First-principles data

## CGe3Pb2SiSn in Amm2
r²SCAN results
average distance from Pb to the nearest atom: 2.347 Å